Computed values

Ru(acetylacetonato)3 on (101̄5)-oriented Ru with predeposited B at an areal density of 10.6 atoms/nm², 1.69 nm² cell, acac: acetylacetonate by RPBE//rev-vdW-DF2 (remark: the same calculation in rev-vdW-DF2 missed its lab check on clean surfaces; the surface itself rearranges; the program warned about an electronic state; the search may have missed a lower arrangement of the layer; the clean surface was searched harder than the layer; it binds differently on the clean surface) -> ΔΔE_ads vs. clean surface (positive = weaker binding) 1.34 eV